Simulation summary

At the HSE06 (relaxed in HSE06) level, interstitial H in amorphous Sn-Zn oxide (Sn:Zn = 1:2) (154-atom sample no. 3, Fermi level at the conduction band minimum, against ½H2) (remark: a learned potential made the glass; not checked against measurements) shows a min. E_f over sites (charge state +1) of -0.96 eV and a formation energy at the most stable site in charge state -1 (hydride only at charge -1) of 0.54 eV.
According to DD-PBE0, interstitial H in amorphous In-W oxide (In:W = 5:1) (165-atom sample no. 1, Fermi level at the conduction band minimum, against ½H2) (remark: a learned potential made the glass; not checked against measurements; includes a lasting rearrangement of the glass) has a lowest formation energy over all sites for a hydroxyl next to two trapped electrons at charge -1 of -0.91 eV.
At the HSE06 (relaxed in HSE06) level, interstitial H in amorphous In-Ga-Zn oxide (In:Ga:Zn = 2:2:1) (168-atom sample no. 1, Fermi level at the conduction band minimum, against ½H2) (remark: a learned potential made the glass; not checked against measurements) shows a min. E_f over sites (charge state +1) of -1.06 eV.
At the HSE06 (relaxed in HSE06) level, interstitial H in amorphous In-Sn oxide (In:Sn = 5:1) (155-atom sample no. 1, Fermi level at the conduction band minimum, against ½H2) (remark: a learned potential made the glass; not checked against measurements; includes a lasting rearrangement of the glass) shows a lowest formation energy over all sites for a hydroxyl next to two trapped electrons at charge -1 of 0.58 eV.